HfMoSb$_4$ (space group Cm) by HSE06 → ΔH$_f$ -0.28 eV atom⁻¹
Ca$_3$Ga$_2$O$_6$(101) slab (space group I4/mmm) by r2SCAN → surface energy per unit area 0.87 J/m2
MgMnTe$_2$ (space group P$\bar{4}$m2) by HSE06 → ΔH$_f$ -0.89 eV atom⁻¹
K$_4$Ni$_3$O$_6$ (space group P1) by r2SCAN+U → cell volume per atom 16.2 Å³/atom